[HSE06 on r2SCAN+rVV10 geometries] Pca2_1 HfO₂ (010) slab in vacuum (6 cation layers), polar along c, each face carrying 4 H₂O per 26 Å² surface cell (remark: not checked against measurements): excess energy over the bulk monoclinic (P21/c) polymorph and free H₂O molecules at 0 K = -113.0 meV per cation, energy of the parent bulk crystal relative to the bulk monoclinic (P21/c) phase = 72.4 meV per cation
[LDA on r2SCAN+rVV10 geometries] vacuum-separated Hf₀.₅Zr₀.₅O₂ (111) slab containing 5 cation layers and constructed from the monoclinic structure (space group P21/c), cations ordered in alternating Hf and Zr planes, 2 H₂O per surface, in-plane cell area 49 Å² (remark: not checked against measurements): excess energy over the bulk monoclinic (P21/c) polymorph and free H₂O molecules at 0 K = 74.7 meV per cation
[HSE06 on r2SCAN+rVV10 geometries] vacuum-separated ZrO₂ (010) slab containing 6 cation layers and constructed from the monoclinic structure (space group P21/c), 27 Å² surface cell, 3 H₂O added to each of the top and bottom faces (remark: not checked against measurements): excess energy over the bulk monoclinic (P21/c) polymorph and free H₂O molecules at 0 K = -107.7 meV per cation